DFT results

compound & symmetry & case & theory & remark & result \\
\hline
SiO$_{2}$(101) (α-cristobalite, 4.9 NH$_{2}$ nm⁻²) & - & N atom (in C9H24HfN3; bonded to 2 C and Hf; accepting an H bond from N) of the adsorbed product of the step N-H* + Hf(NEtMe)4 → N-Hf(NEtMe)3* + HNEtMe, adsorbed at an areal density of 0.61/nm² & r²SCAN ΔSCF on r²SCAN+rVV10 geometries & not checked against measurements; one of several forms of this termination; the surface is metastable, as it has a lower form; the product may have lower forms & N 1s binding energy shift vs. N bound to 2 C and Hf in gaseous TEMAH -0.74 eV; initial-state N 1s binding energy shift with respect to N bound to 2 C and Hf in gaseous TEMAH -0.18 eV; final-state component of ΔBE(N 1s) vs. N bound to 2 C and Hf in Hf(NEtMe)4(g) -0.56 eV \\
InGaZnO$_{4}$ (amorphous, low density, 4.75 g/cm³) & - & Zn atom (with a share of the trapped electrons; neighbours O at 1.93, 2.00 and 2.00 Å; nearest metal In at 2.49 Å; 2.43 Å from the defect) at interstitial H (charge -1; as a hydroxyl; nearest metals Zn at 2.4 Å, In at 2.7 Å, In at 2.8 Å, Zn at 2.9 Å and In at 2.9 Å) & HSE06 on r²SCAN geometries & such values missed their lab check; a learned potential made the glass; metals trap two of the electrons, and in HSE06 such forms are almost never as stable as charge +1; includes a lasting rearrangement of the glass & ⁶⁷Zn quadrupole coupling constant (C_Q) -17.4 MHz; EFG tensor asymmetry 0.37 \\
hexagonal hafnium & P6$_{3}$/mmc & γ-line for a rigid shift of 1/3[1-100] on the (0001) plane, normal strain of −3% across the plane (negative = compressive), σ$_{⊥}$ held at the resulting value and its work included & PBEsol on r²SCAN geometries & not checked against measurements & unstable stacking energy, atoms relaxed only perpendicular to the fault plane 481 mJ/m²; GSFE at full slip (normal relaxation only) 370 mJ/m² \\
gas-phase reaction Si(CH3)3(NHSi(CH3)3) + SiF(OSiH3)3 → SiF(CH3)3 + Si(CH3)3(NHSi(OSiH3)3) & - & second reactant: a molecular model of a fluoride; surface modeled: silica & r²SCAN-D4//ωB97X-D3(BJ) & not checked against measurements; part of the path wasn't followed, so the barrier may be higher & activation enthalpy at 298 K relative to the separated reactants on the singlet surface 92.0 kJ mol⁻¹ \\
Ta((CH$_{3}$)$_{3}$CNH$_{2}$)(NH$_{2}$)(ad) → Ta(NH$_{2}$)(ad) + (CH$_{3}$)$_{3}$CNH$_{2}$(ad) (ε-TaN(10-11) slab, N termination) & - & - & harmonic transition-state theory on RPBE//rev-vdW-DF2 & - & log10(k$_{f}$/s⁻¹) at 200 °C 1.1; log10(k$_{f}$/s⁻¹) at 300 °C 3.2; log10(k$_{f}$/s⁻¹) at 400 °C 4.7; base-10 logarithm of the per-site reverse rate constant in s⁻¹ at 300 °C and unit coverages 3.2 \\
Ni(Me-amd) adsorbed on Al/Ni-terminated NiAl(110) precovered with 4.3 CN per nm² & - & 0.94 nm² cell, Me-amd: N,N'-dimethylacetamidinate & rev-vdW-DF2 & this method missed its lab check on clean surfaces; the surface itself rearranges; the search may have missed a lower arrangement of the layer & ΔE$_{f}$ [Ni(s), CH$_{4}$(g), NH$_{3}$(g), H$_{2}$(g) reference] 3.31 eV; weakening of adsorption relative to the clean surface (positive if weaker) -0.61 eV \\
amorphous In-Ga oxide (In:Ga = 1:5) & - & O atom (neighbours Ga at 1.85 Å (which has 4 O), Ga at 1.89 Å (3 O), Ga at 1.96 Å (6 O); 3.03 Å from the defect) at an O vacancy (charge +1; the missing O was bonded to 3 Ga; nearest metals Ga at 1.6 Å, Ga at 1.8 Å, Ga at 2.1 Å, Ga at 3.2 Å and Ga at 3.9 Å) & HSE06 on r²SCAN geometries & a learned potential made the glass; this form is never the stable one in HSE06 & s-projected atomic spin population (PAW sphere) 0.005 electrons; p-projected spin density integrated over the atomic PAW sphere 0.063 electrons \\
rutile TiO2 with 2 Y for Ti and 1 O vacancy in 8 formula units & - & lowest arrangement found, (110) film clamped to the lattice of MoO2, space group C2, the ideal rutile cell's axes a ≤ b & DFT (PBEsol) & the same calculation in PBEsol on the r2SCAN+rVV10 structure missed its lab check; the rutile cell is partly reconstructed; functionals give different space groups; for one orientation of the dopants & optical dielectric constant along the a axis 5.12; electronic dielectric constant ε$_{∞}$ along b 5.12; optical-frequency dielectric constant for E ∥ c 5.61 \\
a free-standing (0001) film of 8 cation layers cut from α (corundum, R-3c) Al2O3 & - & indexed on a 4.8 × 4.8 × 13.0 Å cell, with 3 H2O taken up on each face per 20 Å² cell & r²SCAN+rVV10 & this method missed its lab check & surface formation energy (mean of both faces, relative to the crystal and free H2O at 0 K) -0.74 J/m²; E$_{ads}$ per H$_{2}$O on the clean slab (negative if exothermic) -1.175 eV \\
H$_{2}$O adsorbed at the hydroxylated (111) facet of bixbyite-structured In$_{2}$O$_{3}$ bearing 3.4 bridging OH groups per nm² & - & undissociated, 0.56 molecules/nm² & r²SCAN+rVV10 & - & Q$_{Bader}$(adsorbate), net 0.01 e; adsorption-induced change in vacuum level, ΔE$_{vac}$ -0.04 eV \\
clean Mo(110) & - & reaction F* + BF2* → BF3 (ligand's removal by a reducing agent's fragment; following BF3 → BF2* + F*; the grafted B is bonded to two Mo of the surface), A = 1.12 nm² per surface cell & r²SCAN+rVV10 & - & Bader charge on the reacting B atom in the transition state 1.42 e \\
junction of amorphous HfO$_{2}$ and amorphous SiO$_{2}$ between TiN(001) slabs with its oxygen content raised by 1.7 atoms per square nanometer & - & Hf atom (bonded to 6 O at 2.00 to 2.25 Å; bonded to the added O; 2.9 Å into the amorphous HfO2 from the electrode's outer plane) at interstitial O (2.0 Å into the amorphous HfO2 from the electrode's outer plane) in a stack & LAK ΔSCF on r²SCAN geometries & atoms' shifts narrowly missed their lab check; one small model of the interface; includes a wider rearrangement of the stack; atoms move off their sites; without the defect, a final state screened by an electron from the metal, up to 1 eV under the poorly screened one; a final state screened by an electron from the metal, up to 1 eV under the poorly screened one; the frozen core made Hf's shifts 21% too large in test molecules & change in the same atom's Hf 4f binding energy on introducing the defect 0.15 eV \\